DFT results

Task: estimate the vdW-DF result for rhombohedral SnReF₆ (R-3) (remark: doubtful: it includes the strain energy of another functional's geometry).
Answer: energy of formation -2.40 eV/atom

Task: estimate the PBEsol result for hexagonal UPtIn (P-62m) ((10-10) in-plane biaxial strain of +4.5%, no out-of-plane cell relaxation).
Answer: density of states within about 0.2 eV of the Fermi level 2.457 states/eV per atom, spin polarisation near the Fermi level 78.04 %, largest spin moment on one atom 2.107 μB, energy relative to the unstrained cell 69.66 meV/atom and mean in-plane stress, positive in tension 10.25 GPa

Task: estimate the r2SCAN result for cubic strontium hexafluorogermanate (Fm-3m).
Answer: volume 18.6 Å³/atom

Task: estimate the LDA result for triclinic C₄₆H₂₆Br₆N₈O₁₂ (P-1) (1.5 GPa).
Answer: calculated band gap 1.20 eV

Q: What does PBEsol give for monoclinic Y₄CuO₇ (C2/m)?
A: The volume is 12.6 Å³/atom.

Task: estimate the PBEsol result for L12 ScIr₃ (2 GPa).
Answer: bulk modulus 284 GPa

Task: estimate the GLLB-SC result for monoclinic Se₂S (P2₁) ((001)-plane biaxial strain: -1.2%).
Answer: hole mass (harmonic mean over directions) 1.307 m_e

Task: estimate the SCAN result for Cs2SnCl2At2 (I4/mmm) (at 2 GPa).
Answer: hole mass (harmonic mean over directions) 0.249 m_e

Task: estimate the HSE06 result for orthorhombic Au₄Ag₃ (Immm).
Answer: density of states within about 0.2 eV of the Fermi level 0.206 states/eV per atom

Task: estimate the rVV10 result for triclinic C₁₇H₁₃F₃O₅S (P-1) (0.5 GPa) (remark: doubtful).
Answer: lattice constant a 8.059 Å

Task: estimate the BLYP result for monoclinic Fe₂Co₃In (C2/m).
Answer: density of states within about 0.2 eV of the Fermi level 0.858 states/eV per atom, spin polarisation near the Fermi level -55.54 % and largest spin moment on one atom 2.521 μB

Task: estimate the PET-OMat-S (machine-learned potential) result for orthorhombic Cr₂ZrTi₂CP₄ (Imm2).
Answer: energy of formation -0.59 eV/atom

Q: What does HLE17 give for tetragonal ScTaN₂O (P4mm) (10 GPa) (remark: doubtful)?
A: The hole mass (harmonic mean over directions) is 1.489 m_e.

Q: What does HSE06 give for tetragonal CaSc₂Te₄ (I422)?
A: The density is 4.417 g/cm³, the mean distance to the nearest neighbour is 2.898 Å, the lattice constant a is 8.134 Å, the lattice constant c is 7.278 Å and the mean distance from the Sc site to its 4 nearest neighbours is 2.800 Å.

Q: What does PBEsol give for tetragonal KNi₂S₂ (I4/mmm)?
A: The density of states within about 0.2 eV of the Fermi level is 1.122 states/eV per atom.

Q: What does MS-PBEl give for ZrSn2Se6 (P-31m) (remark: doubtful: it includes the strain energy of another functional's geometry)?
A: The energy of formation is -0.59 eV/atom.

Task: estimate the MN15-L result for cubic HfFe₂Al (Fm-3m) (under uniaxial strain of +2% in the [110] direction).
Answer: net moment 1.09 μB/atom

Q: What does PBEsol give for W7Si (I4/mmm) (on the lattice of Ta7Si)?
A: The density of states within about 0.2 eV of the Fermi level is 0.554 states/eV per atom.

Task: estimate the r2SCAN result for tetragonal Cu₈Ge (I4/mmm) (20 GPa).
Answer: change in volume -9.608 %

Task: estimate the PET-OMat-S (machine-learned potential) result for cubic MgNbCu₂ (Fm-3m).
Answer: bulk modulus 119 GPa

Task: estimate the PBEsol+D3 result for rhombohedral SrAsH (R3m) ((0001)-plane biaxial strain: +0.75%).
Answer: hole mass (harmonic mean over directions) 0.230 m_e, energy relative to the unstrained cell 0.448 meV/atom and mean in-plane stress, positive in tension 0.538 GPa

Task: estimate the MACE-MPA-0 (machine-learned potential) result for tetragonal U₂Nb (I4/mmm) (remark: without LO-TO splitting).
Answer: top optical phonon 159 cm-1

Task: estimate the PBEsol+SOC result for Cs2ThI6 (Fm-3m).
Answer: mean electron mass 1.04 m_e

Q: What does rVV10 give for monoclinic C₂H₁₀BN (P2₁/c) (3 GPa)?
A: The mean electron mass is 0.98 m_e.